DFT results

Task: estimate the r2SCAN+rVV10 result for a surface O atom (bonded to 3 Mo, and to Al of the adsorbate; 0.2 Å above the adsorbate-free surface's top heavy atom) beside intact adsorbed AlMe2Cl on Mo(110), with half a layer of O in threefold hollows (2×1) (coverage 0.89 per nm²) (remark: at best metastable, as a reacted form is lower).
Answer: shortest O–Mo bond length 2.09 Å, longest O–Mo bond length 2.18 Å and distance from surface O to the bonded Al atom of the adsorbate 1.83 Å